DFT results

compound & symmetry & functional & result \\
\hline
ScCuSn & P6$_{3}$mc & r2SCAN & ρλ along the worst axis 109 ×10⁻¹⁶ Ω m² \\
MnGeTeO6 & P312 & r²SCAN+U & calculated minimum direct band gap 2.33 eV; calculated band gap including spin-orbit coupling 2.25 eV \\